Compound & System & Theory & Remark & Result \\
\hline
clean Cu(111) & ordered monolayer of the phosphonic acid C2H7O3P (R-PO(OH)2 → RPO3H* + ½ H2, R = ethyl), 3.64 molecules per nm², 1 per cell & rev-vdW-DF2 & this kind of calculation missed its lab check; such changes were mostly too negative & change in work function on coating -1.02 eV \\
bare W(110) & ordered monolayer of the sulfonic acid C6H6O3S (R-SO3H → RSO3* + ½ H2, R = phenyl), 4.72 molecules per nm², 2 per cell & rev-vdW-DF2 & this kind of calculation missed its lab check; such changes were mostly too negative & change in work function on coating -3.23 eV \\
clean TiO2 anatase (101) & ordered monolayer of the amine C6H7N (R-NH2 → RNH2*, R = phenyl), 3.45 molecules per nm², 2 per cell & optB88-vdW on rev-vdW-DF2 geometries & this kind of calculation missed its lab check; such changes were mostly too negative & change in work function on coating (the step in the vacuum level, with no band bending) -1.77 eV \\
bare Mo(110) & ordered monolayer of the carboxylic acid C13H23F3O2 (R-COOH → RCOO* + ½ H2, R = 12,12,12-trifluorododecyl), 3.58 molecules per nm², 1 per cell & BEEF-vdW on rev-vdW-DF2 geometries & this kind of calculation missed its lab check; such changes were mostly too negative; a carboxylate has bent over, and binds through its carbon too & change in work function on coating 0.18 eV \\
bare monoclinic HfO2(001) & ordered monolayer of the phosphonic acid C18H39O3P (R-PO(OH)2 → RPO3H* + H*, R = octadecyl, H* on a surface anion), 3.79 molecules per nm², 1 per cell & rev-vdW-DF2 & this kind of calculation missed its lab check; such changes were mostly too negative & change in work function on coating (the step in the vacuum level, with no band bending) -1.55 eV \\
bare α-Al2O3(0001) & ordered monolayer of the phosphonic acid C6H7O3P (R-PO(OH)2 → RPO3H* + H*, R = phenyl, H* on a surface anion), 5.11 molecules per nm², 2 per cell & r²SCAN+rVV10 on rev-vdW-DF2 geometries & this kind of calculation missed its lab check; such changes were mostly too negative; protons moved, so the layer isn't quite the equation's product; includes a rearrangement of the surface & change in work function on coating (the step in the vacuum level, with no band bending) -0.48 eV \\
clean Co(0001) & ordered monolayer of the phosphonic acid C4H11O3P (R-PO(OH)2 → RPO3H* + ½ H2, R = butyl), 3.17 molecules per nm², 1 per cell & rev-vdW-DF2 & this kind of calculation missed its lab check; such changes were mostly too negative & change in work function on coating -1.96 eV \\
Si(111), with one H on each top Si atom & ordered monolayer of the alkene C13H26 (Si-H* + R-CH=CH2 → Si-CH2CH2R*, R = undecyl), 3.13 molecules per nm², 2 per cell & BEEF-vdW on rev-vdW-DF2 geometries & this kind of calculation missed its lab check; such changes were mostly too negative & change in work function on coating (the step in the vacuum level, with no band bending) -0.60 eV \\
clean Cu2O(111) surface & ordered monolayer of C6H6O (R-OH → RO* + H*, R = phenyl, H* on a surface anion), 3.23 molecules per nm², 1 per cell & r²SCAN+rVV10 on rev-vdW-DF2 geometries & this kind of calculation missed its lab check; such changes were mostly too negative; a non-stoichiometric surface may be more stable; includes a rearrangement of the surface & change in work function on coating (the step in the vacuum level, with no band bending) -0.17 eV \\